Calculated properties

When RbAs4O6Br (space group No. 216) is calculated with r2SCAN+rVV10, the calculated bandgap energy is 1.99 eV.

When CsBa2LuS4 (space group No. 65) is calculated with DFT-HSE06, the calculated smallest direct gap is 2.91 eV.

We ran r2SCAN+rVV10 on CaIn2Te (space group No. 139) and found that its magnetization M is 0.00 Bohr magnetons per atom.

When ordered AgTe0.25Se0.25S1.5 (space group No. 8) is calculated with DFT-PBEsol, the calculated bandgap energy is 0.00 eV.

We ran r2SCAN+rVV10 on LaCu5PO (space group No. 129) and found that its V/N is 14.1 Å3/atom.

We ran r2SCAN+rVV10 on HfBr2Cl2 (space group No. 13) and found that its V/N is 29.7 Å3/atom.

When SrCdSbH (space group No. 129) is calculated with DFT-r2SCAN, the calculated bandgap energy is 0.78 eV.

We ran DFT-r2SCAN on KSi2P3 (space group No. 115) and found that its formation energy per atom is -0.30 eV atom⁻¹.